DFT results

## orthorhombic Hf3GeN [Cmcm, No. 63], O interstitial
DFT (r2SCAN) results
binding energy for single-O insertion: 3.86 eV
ΔV_rel(O_i): 7.3 Å^3
change in total cell magnetisation on addition of one oxygen atom: 0.00 Bohr magnetons

## orthorhombic HfZr2N [Cmc21, No. 36], O interstitial
DFT (r2SCAN) results
binding energy for single-O insertion: 5.85 eV
ΔV_rel(O_i): -0.7 Å^3
change in total cell magnetisation on addition of one oxygen atom: 0.00 Bohr magnetons

## gamma-Nb5Si3, O interstitial
DFT (r2SCAN) results
binding energy for single-O insertion: 4.62 eV
ΔV_rel(O_i): -1.3 Å^3
change in total cell magnetisation on addition of one oxygen atom: 0.00 Bohr magnetons

## rhombohedral ordered ZnTe0.5Se0.5 [R3m, No. 160], O interstitial
r2SCAN+rVV10 results
binding energy for single-O insertion: 0.34 eV
ΔV_rel(O_i): 10.7 Å^3
change in total cell magnetisation on addition of one oxygen atom: 0.00 Bohr magnetons

## triclinic Gd3Y13O24 [P1, No. 1], O self-interstitial
DFT (r2SCAN) results
binding energy for single-O insertion: -0.71 eV
ΔV_rel(O_i): 7.5 Å^3
change in total cell magnetisation on addition of one oxygen atom: 0.00 Bohr magnetons

## Gd2Ru2O7 [Fd-3m], interstitial O
DFT (r2SCAN) results
binding energy for single-O insertion: -1.76 eV
ΔV_rel(O_i): 4.9 Å^3
change in total cell magnetisation on addition of one oxygen atom: 2 Bohr magnetons

## cubic MoZn7 [Fm-3m, No. 225], O interstitial
revTPSS results
binding energy for single-O insertion: 0.89 eV
ΔV_rel(O_i): 8.5 Å^3
change in total cell magnetisation on addition of one oxygen atom: 0.00 Bohr magnetons

## hexagonal Sc2InN [P63/mmc, No. 194], O interstitial
DFT (PBEsol) results
binding energy for single-O insertion: 3.99 eV
ΔV_rel(O_i): 8.6 Å^3
change in total cell magnetisation on addition of one oxygen atom: 0.00 Bohr magnetons

## Hf2NiAs [P21/m], interstitial O
DFT (r2SCAN) results
binding energy for single-O insertion: 3.63 eV
ΔV_rel(O_i): 6.3 Å^3
change in total cell magnetisation on addition of one oxygen atom: 0.00 Bohr magnetons

## tetragonal CoAl5 [I4/mcm, No. 140], O interstitial
DFT (r2SCAN) results
binding energy for single-O insertion: 4.24 eV
ΔV_rel(O_i): 8.9 Å^3
change in total cell magnetisation on addition of one oxygen atom: 0.00 Bohr magnetons

## cubic CuGa5O8 [F-43m, No. 216], O self-interstitial
DFT (r2SCAN) results
remark: sensitive to the k-mesh, with the framework broken
binding energy for single-O insertion: 0.18 eV

## orthorhombic Sr2GeO4 [Pna21, No. 33], O self-interstitial
DFT (r2SCAN) results
binding energy for single-O insertion: -0.91 eV
ΔV_rel(O_i): 9.8 Å^3
change in total cell magnetisation on addition of one oxygen atom: 0.00 Bohr magnetons

## Co3Pt5 [Cmmm], interstitial O
DFT (r2SCAN) results
binding energy for single-O insertion: -0.51 eV
ΔV_rel(O_i): 11.2 Å^3
change in total cell magnetisation on addition of one oxygen atom: -0.12 Bohr magnetons

## tetragonal ordered InAs0.5P0.5 [P-4m2, No. 115], O interstitial
DFT (r2SCAN) results
binding energy for single-O insertion: 1.48 eV
ΔV_rel(O_i): 14.7 Å^3
change in total cell magnetisation on addition of one oxygen atom: 0.00 Bohr magnetons

## Ti2MoIr [Fm-3m], interstitial O
DFT (r2SCAN) results
binding energy for single-O insertion: 2.05 eV
ΔV_rel(O_i): 9.6 Å^3
change in total cell magnetisation on addition of one oxygen atom: 0.00 Bohr magnetons

## cubic Cu7Ge [Fm-3m, No. 225], O interstitial
DFT (PBEsol) results
remark: sensitive to the k-mesh
binding energy for single-O insertion: -0.23 eV